DFT results

Compound & Symmetry & Functional & Elastic shear modulus [GPa] & Young modulus [GPa] & Poisson coefficient & Density ρ [g/cc] & Bulk modulus (K) [GPa] & Universal anisotropy index A^U \\
\hline
La4Rh3 & I-43d & r2SCAN & 17.3 & 47.5 & 0.37 & 7.90 & 60.8 & 0.41 \\